DFT results

Task: estimate the RPBE//rev-vdW-DF2 result for the surface reaction MoO(CH2CHCH2)_ads → Mo(CH2CHCH2)_ads + O_ads on single-crystal Mo(321).
Answer: activation energy (Ea) relative to the adsorbed reactant state 0.65 eV

Task: estimate the PBEsol on HSE06 geometries result for a germanium atom occupying a silicon lattice site complexed with the nitrogen vacancy (GeSi–VN) in beta-trisilicon tetranitride (charge -2, spin 1/2, on the N site with 3 Si at a mean 1.74 Å, about Cs symmetry, nucleus: Ge with 3 N at 2.01 to 2.15 Å and 2 Si at 2.43 Å, part of the defect and with the most spin).
Answer: e²qQ/h of ⁷³Ge 47.2 MHz and spin density integrated over the atom's Voronoi cell 0.305 electrons

Task: estimate the TASK result for C14 Os2Sc (remark: not checked against measurements).
Answer: AFS (sum of spin-up and spin-down) 28.1 Å⁻², Fermi velocity averaged over the Fermi surface 3.96 ×10⁵ m/s and density of states at the Fermi level 0.823 states/(eV atom)

Q: What does r²SCAN give for an iridium atom occupying an yttrium lattice site (IrY) in bixbyite yttrium(III) oxide (on the 8a site with 6 O neighbours at a mean 2.28 Å)?
A: The net atomic charge of Ir from Bader analysis, defect charge state +3 is 2.27 e, the net atomic charge of Ir from Bader analysis, defect charge state +2 is 2.02 e, the net atomic charge of Ir from Bader analysis, defect charge state +1 is 1.73 e, the net atomic charge of Ir from Bader analysis, defect charge state 0 is 1.36 e, the net atomic charge of Ir from Bader analysis, defect charge state -1 is 0.93 e and the net atomic charge of Ir from Bader analysis, defect charge state -2 is 0.37 e.

Task: estimate the HSE06 result for a beryllium atom occupying a silicon lattice site (BeSi) in α-quartz silicon dioxide (net spin 0 μB at charge 0 and 1 μB at charge -1) (remark: the spin is unsure; a lower electronic state was found; one vibration describes it poorly; such values missed their lab check).
Answer: Huang–Rhys factor S for relaxation in charge state 0 from the geometry of charge state -1 47, ħΩ (charge 0, 0/-1 configuration coordinate) 40 meV, Huang–Rhys factor S for relaxation in charge state -1 from the geometry of charge state 0 210 and ħΩ (charge -1, 0/-1 configuration coordinate) 22 meV

Task: estimate the optB88-vdW//r2SCAN+rVV10 result for (1,3-cyclohexadiene)(p-cymene)ruthenium adsorbed on a full inhibitor layer of (dimethylamino)trimethylsilane (bound by SiMe3(NMe2) → SiC5H14N* + ½ H2; 1.9 per nm²) on pristine Ru(0001) (1.57 nm² cell) (remark: not checked against measurements).
Answer: non-dissociative adsorption energy (negative if bound) -0.76 eV

Q: What does LAK on r2SCAN geometries give for a Zn atom (bonded to 4 O; 2.55 Å from the defect) at interstitial H (charge +1; as a hydroxyl; nearest metals Zn at 2.4 Å, Zn at 2.6 Å, Zn at 2.6 Å, In at 2.7 Å and In at 2.8 Å) in amorphous oxide of In and Zn in the atomic ratio 1:2 (remark: such values missed their lab check; a learned potential made the glass)?
A: The ⁶⁷Zn quadrupolar coupling constant C_Q is 15.2 MHz.

Task: estimate the ωB97X-D3(BJ) result for the gas-phase conversion of (C5H5)Ni(allyl) to (C5H5)NiH by Si2H6 with release of CH2CHCH2SiH2SiH3.
Answer: activation entropy at 298 K and 1 bar relative to the separated reactants on the singlet surface -157.2 J/(mol K) and ZPVE term in the enthalpy barrier for the singlet channel with respect to infinitely separated reactants 2.4 kJ/mol

Q: What does DD-RSH-CAM give for a phosphorus interstitial defect (P_i) in CdI2-type hafnium disulphide (remark: a lower state may be missing; the guest may have taken a host atom's site; this method missed its lab check)?
A: The transition level (3+/-) above Ev is 1.63 eV and the transition level (3+/-) below Ec is 0.41 eV.

Q: What does harmonic transition-state theory on r2SCAN+rVV10//rev-vdW-DF2 give for the reaction MeCpH* → (MeCp)* + H* on Pt(111) (MeCpH: 1-methylcyclopentadiene) (remark: the same calculation in rev-vdW-DF2 missed its lab check on barriers)?
A: The log10(k1/s⁻¹), forward step, T = 200 °C is 7.5, the log10(k1/s⁻¹), forward step, T = 300 °C is 8.6, the log10(k1/s⁻¹), forward step, T = 400 °C is 9.4, the common logarithm of the rate constant of the back reaction in s⁻¹ per site, at 300 °C and unit coverages is 4.6 and the log10 of the reactive sticking coefficient at 300 °C is 0.0.

Task: estimate the r2SCAN+rVV10 with HSE06 band edges result for an iron interstitial defect (Fe_i) in hexagonal boron nitride (remark: a lower state may be missing; a charge may not be stable).
Answer: lowest stable charge state -1 e

Q: What does r2SCAN+rVV10 give for a surface Co atom (bonded to H and 7 Si; 0.5 Å below the adsorbate-free surface's top heavy atom) beside adsorbed atomic H on bare CoSi2(111), ending in a Si-Co-Si trilayer (coverage 0.91 per nm²)?
A: The d_Co-H is 1.59 Å, the shortest Co–Si bond is 2.27 Å and the maximum bond distance r_max(Co–Si) is 2.37 Å.